compound & space group & method & direct absorption edge (α = 1 μm⁻¹) [eV] & computed onset energy in excess of the band gap E$_{g}$ [eV] & direct absorption edge (α = 10 μm⁻¹) [eV] & α$_{direct}$ at λ = 589 nm [per μm] & photovoltaic efficiency limit of a 0.5 μm film from direct optical transitions [%] \\
\hline
MoO(AsF6)F3 & P21/c & r²SCAN+rVV10 shifted to the HSE06 gap & 6.03 & 0.45 & 6.82 & 0.00 & 0.0 \\
BaZnOSe & P3m1 & r²SCAN shifted to the HSE06 gap & 2.97 & 0.02 & 3.64 & 0.00 & 4.9 \\
MgSc$_{2}$HfO$_{6}$ & R3 & r²SCAN shifted to the HSE06 gap & 6.45 & 0.07 & 6.51 & 0.00 & 0.0 \\
RbMnZrF$_{7}$ & Cmcm & r²SCAN+U shifted to the HSE06 gap & 6.12 & 0.10 & 7.22 & 0.00 & 0.0 \\
C$_{17}$H$_{15}$NNiO$_{5}$S & P$\bar{1}$ & r²SCAN+rVV10 shifted to the HSE06 gap & 4.15 & 0.70 & 4.68 & 0.00 & 0.2 \\
CaHCl$_{2}$ & C2/m & r²SCAN+rVV10 shifted to the HSE06 gap & 7.51 & 0.37 & 7.77 & 0.00 & 0.0 \\
BSeF & P2$_{1}$/m & r²SCAN+rVV10 shifted to the HSE06 gap & 3.37 & 0.32 & 5.03 & 0.00 & 1.8 \\
K$_{2}$TlGdI$_{6}$ & C2 & r²SCAN+rVV10 shifted to the HSE06 gap & 4.11 & 0.18 & 5.04 & 0.00 & 0.0 \\
CdSb2F8 & C2/m & r²SCAN+rVV10 shifted to the HSE06 gap & 5.53 & 0.08 & 5.98 & 0.00 & 0.0 \\
MgCrP$_{4}$O$_{12}$ & C2/c & r²SCAN+U shifted to the HSE06 gap & 3.95 & 0.24 & 9.03 & 0.00 & 0.1 \\
zinc selenite & Pbca & r²SCAN shifted to the HSE06 gap & 5.80 & 0.01 & 6.00 & 0.00 & 0.0 \\
LaY$_{3}$Al$_{4}$O$_{12}$ & R32 & r²SCAN shifted to the HSE06 gap & 6.79 & 0.28 & 7.01 & 0.00 & 0.0 \\